Calculated properties

amorphous HfO2 with 6.7 OH/nm², tetrakis(dimethylamido)hafnium adsorbed on a full inhibitor layer of isopropanol (bound by iPrOH + OH* → C3H7O* + H2O; 5.0 per nm²), cell footprint 1.19 nm², gas pressure set to 10 Pa by transition-state theory on r2SCAN+rVV10 (remark: not checked against measurements; one patch of a glass that a learned potential made; with estimated vibrations) → common logarithm of the fraction of sites occupied by the intact molecule at equilibrium at 250 °C, disregarding reactions -9.0
unpassivated a-Al2O3 slab without adsorbates, tricarbonyl(trimethylenemethane)ruthenium adsorbed on a full inhibitor layer of aniline (bound by aniline → C6H6N* + H*; 2.7 per nm²), cell footprint 1.11 nm², gas pressure set to 10 Pa by transition-state theory on optB88-vdW//r2SCAN+rVV10 (remark: not checked against measurements; one patch of a glass that a learned potential made; with estimated vibrations) → common logarithm of the fraction of sites occupied by the intact molecule at equilibrium at 250 °C, disregarding reactions -2.6
bare tungsten(110), bis(cyclopentadienyl)dihydridomolybdenum adsorbed on a full inhibitor layer of butanethiol (bound by BuSH → C4H9S* + ½ H2; 6.1 per nm²), cell footprint 1.48 nm², gas pressure set to 10 Pa by transition-state theory on optB88-vdW//r2SCAN+rVV10 (remark: not checked against measurements; with estimated vibrations) → common logarithm of the fraction of sites occupied by the intact molecule at equilibrium at 250 °C, disregarding reactions -9.2
bare TiN(100) slab, H2 adsorbed on a full inhibitor layer of pyrrole (bound by pyrrole → C4H4N* + ½ H2; 3.9 per nm²), cell footprint 1.78 nm², gas pressure set to 10 Pa by transition-state theory on rev-vdW-DF2//r2SCAN+rVV10 (remark: r2SCAN+rVV10 missed its lab check on layers' densities and losses; includes a rearrangement of the surface) → common logarithm of the fraction of sites occupied by the intact molecule at equilibrium at 250 °C, disregarding reactions -9.9
bare ruthenium(0001), TiI4 adsorbed on a full inhibitor layer of butanethiol (bound by BuSH → C4H9S* + ½ H2; 5.7 per nm²), less one molecule per cell,, cell footprint 1.57 nm², gas pressure set to 10 Pa by transition-state theory on r2SCAN+rVV10 (remark: not checked against measurements; the adsorbed precursor is ionized, so this holds only at about one per cell; with estimated vibrations) → common logarithm of the fraction of sites occupied by the intact molecule at equilibrium at 400 °C, disregarding reactions -5.6
bare copper(111), HfCl4 adsorbed on a full inhibitor layer of p-toluidine (bound by toluidine → C7H8N* + ½ H2; 4.0 per nm²), cell footprint 1.48 nm², gas pressure set to 10 Pa by transition-state theory on optB88-vdW//r2SCAN+rVV10 (remark: not checked against measurements; with estimated vibrations) → common logarithm of the fraction of sites occupied by the intact molecule at equilibrium at 250 °C, disregarding reactions -8.9
a-WO3 with 4.1 OH/nm² (W native oxide model), MoO2Cl2 adsorbed on a full inhibitor layer of butylphosphonic acid (bound by BuPO3H2 + OH* → PC4H10O3* + H2O; 1.4 per nm²), cell footprint 1.46 nm², gas pressure set to 10 Pa by transition-state theory on rev-vdW-DF2//r2SCAN+rVV10 (remark: not checked against measurements; one patch of a glass that a learned potential made; with estimated vibrations) → common logarithm of the fraction of sites occupied by the intact molecule at equilibrium at 400 °C, disregarding reactions -10.4
bare molybdenum(110), H2 adsorbed on a full inhibitor layer of HCOOH (bound by HCOOH → CHO2* + ½ H2; 7.2 per nm²), cell footprint 1.54 nm², gas pressure set to 10 Pa by transition-state theory on rev-vdW-DF2//r2SCAN+rVV10 (remark: r2SCAN+rVV10 missed its lab check on layers' densities and losses) → common logarithm of the fraction of sites occupied by the intact molecule at equilibrium at 250 °C, disregarding reactions -7.8
Cu2O(100) with 5.6 bridging OH per nm² (a model of copper's native oxide), carrying the product of Ru(cymene)(chd) → C16H21Ru* + H* (by C-H scission, and then H2O leaves to the gas, taking the surface's OH with it), H2 adsorbed, cell footprint 1.43 nm², gas pressure set to 10 Pa by transition-state theory on HSE06-D3(BJ)//r2SCAN+rVV10 (remark: not checked against measurements; the precursor's own reaction is doubtful) → common logarithm of the fraction of sites occupied by the intact molecule at equilibrium at 250 °C, disregarding reactions -8.0
non-crystalline Si3N4 with 4.3 surface NH2 and 4.3 surface NH per square nanometer, tetrakis(dimethylamido)hafnium adsorbed on a full inhibitor layer of octylphosphonic acid (bound by OctPO3H2 + NH2* → PC8H18O3* + NH3; 4.3 per nm²), less one molecule per cell,, cell footprint 1.16 nm², gas pressure set to 10 Pa by transition-state theory on HSE06-D3(BJ)//r2SCAN+rVV10 (remark: not checked against measurements; one patch of a glass that a learned potential made; the reference layer relaxed to a lower form; the slab has a lower form; with estimated vibrations) → common logarithm of the fraction of sites occupied by the intact molecule at equilibrium at 250 °C, disregarding reactions -9.7
OH-terminated a-MoO3 (4.1 OH/nm²) as a model for molybdenum native oxide, HfCl4 adsorbed on a full inhibitor layer of bis(dimethylamino)dimethylsilane (bound by SiMe2(NMe2)2 + H* → SiC4H12N* + C2H7N; 2.0 per nm²), less one molecule per cell,, cell footprint 1.46 nm², gas pressure set to 10 Pa by transition-state theory on rev-vdW-DF2//r2SCAN+rVV10 (remark: not checked against measurements; one patch of a glass that a learned potential made; with estimated vibrations) → common logarithm of the fraction of sites occupied by the intact molecule at equilibrium at 250 °C, disregarding reactions -3.9
amorphous SiO2 with 4.1 OH per nm², bis(ethylcyclopentadienyl)ruthenium adsorbed on a full inhibitor layer of (dimethylamino)dimethyl(octyl)silane (bound by SiMe2(nOct)(NMe2) + H* → SiC10H23* + C2H7N; 2.8 per nm²), 1.45 nm² cell, gas at 10 Pa by transition-state theory on ωB97M-V//r2SCAN+rVV10 (remark: not checked against measurements; one patch of a glass that a learned potential made; the slab has a lower form; with estimated vibrations) → common logarithm of the fraction of sites occupied by the intact molecule at equilibrium at 250 °C, disregarding reactions -3.0